Q: What does DFT-r2SCAN give for a (110) slab of Hf₃RuPd₂ (space group P4/mmm) (4.5 Å film)?
A: The surface energy per unit area is 1.7 J m⁻².

Q: What does DFT (LDA) give for a (11-20) slab of Mg₂Cd₃SeTe₄ (space group R3m) (9.0 Å film) (remark: doubtful: it includes the strain energy of another functional's geometry)?
A: The surface energy per unit area is 0.4 J m⁻².

Task: estimate the DFT-HSE06 result for a (10-11) slab of Li₂SrAg₂P₂ (space group R-3m) (7.4 Å film) (remark: doubtful: it includes the strain energy of another functional's geometry).
Answer: surface energy per unit area 1.0 J m⁻²

Q: What does PET-MAD-S 1.6 (machine-learned potential) give for a (11-20) slab of Hf₂CSe (space group P6₃/mmc) (8.5 Å film)?
A: The surface energy per unit area is 2.2 J m⁻².

Q: What does r2SCAN+D3(BJ)-ATM give for a (10-11) slab of zeta-V₄C₃ (10.0 Å film)?
A: The surface energy per unit area is 3.9 J m⁻².

Q: What does BEEF-vdW give for a (100) slab of BaZn₂Sb₂ (space group P4/nmm) (7.6 Å film) (remark: doubtful: it includes the strain energy of another functional's geometry)?
A: The surface energy per unit area is 0.4 J m⁻².

Task: estimate the DFT (LDA) result for the (110) surface of BaYIn2 (space group P4/mmm) (13.8 Å film) (remark: doubtful: it includes the strain energy of another functional's geometry).
Answer: surface energy per unit area 0.8 J m⁻²

Task: estimate the DFT-r2SCAN result for a (101) slab of Mg₂Zr₂Zn (space group I4/mmm) (9.3 Å film).
Answer: surface energy per unit area 1.7 J m⁻²